Simulation summary

the (101) Ta5Mo4Pt surface (No. 123) (6.3 Å slab) was studied in DFT (r2SCAN), where its average nearest-neighbor distance equals 2.600 Å, its film thickness t from the outermost nuclear positions equals 5.340 Å and its separation of the closest pair of atoms equals 2.528 Å.